intermetallic HfAuGa in No. 187 | r²SCAN | field gradient Vzz (Ga): 7.02 ×10²¹ V/m² | field gradient's asymmetry (Ga): 0.00 | quadrupole coupling size (Ga): 29.0 MHz | highest NQR line (Ga): 14.5 MHz